Compound	Space group	Case	Method	Remark	Result
Hf0.5Zr0.5O2 with the tetragonal P42/nmc structure	-	clamped to the polar phase's (011) plane at -1% biaxial strain, in its own lowest orientation, one quasi-random Hf16Zr16O64 cell	r2SCAN	not checked against measurements	mean optical dielectric constant 4.91
the aqueous cleavage of the Ga-As bond of Ga(OH)2(H2O)-AsH2 (a cluster model of GaAs) by H3PO4	-	6 further explicit waters, etchant at 1 mol/L, a path on which the metal first binds the new group	PBE0-D3(BJ)/SMD//B3LYP-D4	this method missed its lab check; the change with temperature is unreliable; the metal has fewer neighbors than in many solids, so may react far more easily than its film; the metal may hold too few waters; ωB97M-V's barriers on metals are below measured ones	log10 of the reaction rate per bond in 1/s from the Eyring equation at 80 °C with 1 M etchant 1.9; log10 of the reaction rate per bond in 1/s from the Eyring equation at 160 °C with 1 M etchant 3.8
bixbyite In2O3	Ia-3	Ti on In's site, charge +1, on the In site with 6 O at 2.13 to 2.23 Å, atom: O with 1 Ti at 1.97 Å and 3 In at 2.22 to 2.32 Å, 2.0 Å from the defect	PBEsol ΔSCF on r2SCAN geometries	such values missed their lab check	E_B(O 1s) − E_B(O 1s, perfect crystal) 0.38 eV
the aqueous cleavage of the Si-N bond of Si(NH2)3-NHBH2 (a cluster model of SiBN) by H3PO4	-	3 further explicit waters, etchant at 1 mol/L, associative path	ωB97M-V/C-PCM//B3LYP-D4	this method missed its lab check	G_rel of the product complex (25 °C, reference: infinitely separated reactants) -39.2 kJ/mol
amorphous oxide of Ga and Zn in the atomic ratio 1:1	-	Zn atom (neighbours O at 1.94, 2.02, 2.03 and 2.11 Å; H at 1.89 Å; nearest metal Zn at 2.80 Å; 1.89 Å from the defect) at interstitial H (charge 0; as H on metal; nearest metals Zn at 1.8 Å, Zn at 1.9 Å, Ga at 2.5 Å, Ga at 3.2 Å and Zn at 3.5 Å)	r2SCAN	a learned potential made the glass; the structure isn't a minimum in HSE06; this form is never the stable one in HSE06	N_s↑ − N_s↓ in the atom's PAW sphere -0.006 electrons; p-orbital spin population in the atom's PAW sphere 0.001 electrons; net spin of d character in the atom's projector augmented-wave sphere 0.039 electrons
product complex of the gas-phase reaction Hf(N(CH3)2)3Cp + SiH(NH2)3 → HfH(N(CH3)2)2Cp + Si(NH2)3(N(CH3)2)	-	singlet; second reactant: a molecular model of a hydride on nitride; surface modeled: silicon nitride	ωB97X-D3(BJ)	-	r(Si–N) for the bond made in the reaction 1.81 Å; Mayer bond order of the Si–N bond formed in the reaction 0.86
cation-codoped polar orthorhombic HfO2 containing Ca (3.12% of cation sites) and Nb (6.25% of cation sites)	-	stress-free, one quasi-random Hf29Nb2CaO64 cell	LDA	-	average clamped static dielectric constant 22.0; static dielectric tensor component ε_11 at fixed strain, with 1 along the long axis a 19.9; ε_b at fixed strain (static) 24.6; ε_cc(0) at fixed strain, c being the polar axis 21.6
gas-phase DEA reaction Mo(O)H2 + e⁻ → MoH2 + O⁻	-	-	ωB97M-V//ωB97X-D3(BJ)	not checked against measurements	thermochemical threshold at 0 K 4.87 eV
am-InGaZnO4	-	Ga atom (neighbours O at 1.86, 1.92, 1.94 and 1.96 Å; H at 1.65 Å; nearest metal Zn at 2.81 Å; 1.65 Å from the defect) at interstitial H (charge -1; as H on metal; nearest metals Ga at 1.7 Å, Zn at 1.7 Å, Zn at 2.8 Å, Ga at 3.1 Å and Zn at 3.2 Å)	LAK on r2SCAN geometries	such values missed their lab check; a learned potential made the glass; usually not the lowest form at this charge	⁷¹Ga C_Q 6.7 MHz; electric field gradient asymmetry parameter 0.40
the gas-phase dissociative ionization e⁻ + H2NO → HNO + H⁺ + 2 e⁻	-	-	ωB97M-V//ωB97X-D3(BJ)	not checked against measurements	thermochemical threshold at 0 K 16.23 eV
3C-SiC	F-43m	Co on Si's site	DD-RSH-CAM	-	d_min(Co–C), q = +1 2.02 Å; off-center displacement of Co (charge state +1) 0.00 Å; d_min(Co–C), q = 0 1.99 Å; off-center displacement of Co (charge state 0) 0.03 Å; d_min(Co–C), q = -1 2.00 Å; off-center displacement of Co (charge state -1) 0.00 Å
wurtzite OZn	P63mc	Au_Zn, charge 0, spin 1/2, about Cs symmetry, nucleus: Au with 3 O at 2.04 to 2.25 Å, part of the defect and with the most spin	PBEsol on HSE06 geometries	-	net unpaired spin inside the atomic Voronoi polyhedron 0.335 electrons
AlMe3 adsorbed on bare WC(0001), ending in W	-	coverage 1.14 per nm², intact	r2SCAN+rVV10	at best metastable, as a reacted form is lower in r2SCAN+rVV10	substrate deformation energy E_def,sub 0.21 eV; deformation energy of the adsorbate 0.60 eV; interaction energy between the deformed adsorbate and the deformed surface -3.17 eV; ΔE_c,nl on adsorption (nonlocal dispersion term) -0.60 eV
short-circuited W(110)/Hf0.5Zr0.5O2(001)/W(110) capacitor with a polar Pca2_1 film	-	8 cation planes thick, ordered alloy, bcc W strained to fit the film, abrupt single-domain model, polarization counted from cubic fluorite, with Y in place of all the outermost cations and 1/2 O removed for each outermost cation at its top interface, polarized toward the top interface	PBEsol on r2SCAN+rVV10 geometries	not checked against measurements	change in electron barrier height at the top interface relative to the stoichiometric interface -0.77 eV
NiF* → Ni* + F* on Si-terminated NiSi2(111)	-	-	optB88-vdW//rev-vdW-DF2	the same calculation in rev-vdW-DF2 missed its lab check; the saddle is mainly another motion than the bond's breaking	E_a from the adsorbed reactant 0.01 eV
adsorbed W(CO)6 on a bare β-Ga2O3 (010) surface	-	coverage 0.73 per nm², intact	RPBE-D3//r2SCAN+rVV10	not checked against measurements; the surface is metastable, as it has a lower form	E_slab+ads − E_slab − E_ads,free -0.71 eV
amorphous RuO2 film on Ru(0001) bearing 3.8 OH/nm² (model of the native oxide on Ru)	-	reaction HfCl4 → HfCl3* + Cl* at a full inhibitor layer of (dimethylamino)trimethylsilane (bound by SiMe3(NMe2) + H* → SiC3H9* + C2H7N; 2.5 per nm²), less one molecule per cell,, 1.57 nm² cell, gas at 10 Pa	transition-state theory on optB88-vdW//r2SCAN+rVV10	not checked against measurements; its electronic state is in doubt; one patch of a glass that a learned potential made; with estimated vibrations	decadic logarithm of the rate coefficient in s⁻¹ for reaction out of the adsorbed state at 250 °C -1.7
Ru(0001), with a quarter layer of O in hcp hollows (2×2)	-	N atom (bonded to N, and to Ru of the surface) of intact adsorbed N2, coverage 0.99 per nm²	RPBE ΔSCF on r2SCAN+rVV10 geometries	-	N 1s binding energy (referenced to the Fermi level, calibrated to one measured line) 400.08 eV
amorphous In-Ga-Zn oxide (In:Ga:Zn = 5:1:3)	-	In atom (bonded to 5 O; 3.95 Å from the defect) at interstitial H (charge -1; as a hydroxyl; nearest metals In at 2.5 Å, In at 2.6 Å, In at 2.6 Å, In at 2.7 Å and Zn at 3.4 Å)	r2SCAN	not checked against measurements; a learned potential made the glass; it may ionize in a larger cell; metals trap two of the electrons, and in HSE06 such forms are almost never as stable as charge +1; includes a lasting rearrangement of the glass; without the cell's charged background, about 0.2 eV higher per unit of positive charge; with the core hole its sign may differ	In 1s BE shift (initial state only) vs. mean In BE of the defect-free film 0.12 eV; initial-state In 1s core-level shift (CLS) from the same atom's binding energy in the pristine structure 0.36 eV
Si(100) (2×1) reconstructed surface with every dimer atom capped by one H	-	reaction Si-H* + HfCp(OMe)3 → Si-Hf(C5H5)(OMe)2* + MeOH (HfCp(OMe)3 = (cyclopentadienyl)trimethoxohafnium), 1.18 nm² cell	optB88-vdW//r2SCAN+rVV10	r2SCAN+rVV10 missed its lab check on barriers	activation barrier relative to the adsorbed state 1.22 eV; E_TS relative to the separated reactants 0.50 eV
single H trapped at an O vacancy in amorphous In–Ga–O with an In:Ga cation ratio of 1:2	-	mean over sites	HISS	a learned potential made the glass; not checked against measurements	energy of reaction per H for incorporation of H from H2 gas into the vacancy, q = 0 before and +1 after filling, E_F at CBM (negative = exothermic) 0.02 eV; energy of reaction per H for incorporation of H from H2 gas into the vacancy, q = +2 before and +1 after filling, E_F at CBM (negative = exothermic) -1.13 eV
amorphous HfO2 with 6.7 OH groups/nm²	-	surface Hf atom (bonded to 6 O, and to O of the adsorbate; 3.2 Å below the adsorbate-free surface's top heavy atom) beside intact adsorbed EtCOOH, coverage 0.84 per nm²	HSE06 ΔSCF on r2SCAN+rVV10 geometries	its lab check passed, but had no case like this; one small patch, and a learned potential made the glass; less sure for a transition metal in a compound	Hf 4f7/2 chemical shift referenced to the substrate's own Hf 4f7/2 line 0.41 eV
Hf2Si2O5N2 in non-crystalline form	-	reaction Si-N + HF → Si-F + H-N of one molecule with one Si-N bond, at one 1.7 Å bond picked as typical, with the attacked Si bonded to 2 O and 2 N, and the leaving N to 3 Si at angles of 122° and 123° to the bond, with the molecule beside it, before it reacts	r2SCAN+rVV10	a learned potential made the glass; other bonds change too	internuclear distance r between the attacked silicon and the leaving nitrogen 1.70 Å; distance between the attacked Si and the F of the molecule 4.87 Å; distance of the transferred hydrogen atom from the molecule's fluorine atom 0.96 Å; interatomic distance between the departing N and the migrating H 4.81 Å
the gas-phase addition WOCl4 + H2 → WH(OH)Cl4	-	-	transition-state theory with Eckart tunneling on ωB97M-V//ωB97X-D3(BJ)	not checked against measurements; may be far slower at low pressure	log10 k at 100 °C (high-pressure limit, k in cm³ molecule⁻¹ s⁻¹) -39.2; log10 k at 200 °C (high-pressure limit, k in cm³ molecule⁻¹ s⁻¹) -33.7; log10 k at 300 °C (high-pressure limit, k in cm³ molecule⁻¹ s⁻¹) -29.9; log10 k at 400 °C (high-pressure limit, k in cm³ molecule⁻¹ s⁻¹) -27.3
gas-phase reaction PF3 → PF2 + F	-	-	a collision-limit estimate on ωB97M-V//PBE0-D3(BJ)	not checked against measurements	upper bound on log10(k∞/s⁻¹) at 200 °C -42.9; upper bound on log10(k∞/s⁻¹) at 300 °C -32.3; upper bound on log10(k∞/s⁻¹) at 400 °C -24.9
the reaction SiH4* → SiH3* + H* on Sc/Si-terminated ScSi(010) (axes c < a < b)	-	-	r2SCAN+rVV10//rev-vdW-DF2	the same calculation in rev-vdW-DF2 missed its lab check	E_a from the adsorbed reactant 0.33 eV; E_TS relative to the gas-phase reactant -0.84 eV
Rh	Fm-3m	freestanding 0.4 nm thick membrane with (110) surface orientation, made, 3 atomic layers, 300 K, current along [001]	PBEsol + non-self-consistent spin-orbit coupling on rescaled r2SCAN geometries	not checked against measurements; functionals differ widely on its moments; run without spin, though it may be magnetic	ballistic conductance per unit width 6.72 G₀/nm; ballistic electrical conductance divided by cross-section area 1.30 ×10¹⁵ S/m²; per-area ballistic conductance ratio (G/A)/(G/A)_bulk 0.554; conductivity normalised by its bulk value at the same constant τ 0.253
methylated a-SiO2 (SiOCH model) with 2.8 Si-CH3 and 1.4 OH per nm²	-	reaction HCOOH → O2CH* + H* (by O-H scission, opening one of the surface's Si-O bonds), 1.45 nm² cell	r2SCAN+rVV10	one patch of a glass that a learned potential made; the slab may have a lower form	interatomic distance across the newly formed H–O bond in the relaxed product 0.99 Å; interatomic distance across the newly formed O–Si bond in the relaxed product 1.71 Å
gaseous SnCp	-	name: (cyclopentadienyl)tin	ωB97M-V//ωB97X-D3(BJ)	not checked against measurements	ionization energy without geometry relaxation 5.83 eV; adiabatic IP 5.10 eV; vertical electron affinity EA_v 0.34 eV; electron affinity (adiabatic, anion rearranged) 0.80 eV; vertical detachment energy of the rearranged anion 1.23 eV
atomic silicon adsorbed on molybdenum (110) with bromine preadsorbed at 6.2 atoms/nm²	-	1.12 nm² cell	optB88-vdW//rev-vdW-DF2	the same calculation in rev-vdW-DF2 missed its lab check on clean surfaces	reaction energy of formation from gaseous SiH4 and gaseous H2 -0.42 eV; shift in adsorption energy vs. the clean surface (positive if weaker) 0.63 eV
amorphous oxide of In and Zn in the atomic ratio 1:1	-	In atom (with a share of the trapped electrons; neighbours O at 2.16, 2.21 and 2.26 Å; nearest metal Zn at 2.74 Å; 2.02 Å from the defect) at an O vacancy (charge 0; the missing O was bonded to 3 In and 1 Zn; nearest metals Zn at 1.8 Å, In at 2.0 Å, In at 2.5 Å, In at 2.7 Å and Zn at 2.8 Å)	r2SCAN	a learned potential made the glass	s-electron gain inside the atomic sphere vs. the same atom with no defect 0.18
β-N4Si3	-	Cr_Si	r2SCAN	-	m_loc(Cr), q = -1, PAW-sphere projection 2.46 μ_B; m_loc(Cr), q = -2, PAW-sphere projection 3.08 μ_B